Computed values

ordered In0.5Al1.5O3 (R-3)
functional: HSE03
theoretical band gap: 5.32 eV

K2NiF4-type Sr2ZrO4, -2.4% uniaxial strain along [001]
functional: LDA
V/N: 14.7 Å³/atom

Ni3Zn3Ge2 (Pm), +1.5% biaxial strain in the (001) plane, other dimensions held
functional: PBEsol
theoretical band gap: 0.00 eV

TiMg (Pm-3m)
functional: r2SCAN+rVV10
remark: doubtful: it includes the strain energy of another functional's geometry
energy relative to the CuPt-type phase: 49.87 meV atom⁻¹

Pb3ZrTi2O9 (Pm), +0.8% biaxial strain in the (010) plane
functional: PBE+U
remark: doubtful
orientationally averaged effective hole mass (harmonic average): 0.622 m0

rock-salt scandium antimonide (Fm-3m), -2% uniaxial strain along [001]
functional: SevenNet-0 (machine-learned potential)
lowest ω_opt(Γ) (< 0 if imaginary): 132.3 cm-1

B1 silver bromide, at 1 GPa
functional: PBE
theoretical smallest direct gap: 2.592 eV
measured: AgBr (phase not stated) at ambient pressure: smallest direct gap = 4.44 eV (4.2 K, exciton peak plus binding energy, optical absorption)

Sr3Zr2SnO9 (P4/mmm), at 3 GPa
functional: r2SCAN
cell length a: 4.107 Å
length of lattice vector c: 12.26 Å
volumetric mass density: 5.686 g/cm³
mean distance to the closest neighbouring atom: 2.208 Å
mean distance between the strontium site and the 12 closest atoms: 2.899 Å

In3PAsSb (Cm), -1.2% biaxial strain in the (001) plane
functional: MACE-MPA-0 (machine-learned potential)
V/N: 30.2 Å³/atom

ordered AlAs0.25Sb0.75 (P-43m)
functional: PBEsol
elastic modulus C44: 39.63 GPa

PtAu (P4/mmm), +1% biaxial strain in the (110) plane
functional: PET-OMAD-S (machine-learned potential)
V/N: 15.9 Å³/atom

Co2PtNiGe8 (C2/m), +1.6% biaxial strain in the (001) plane
functional: PBEsol
theoretical band gap: 0.00 eV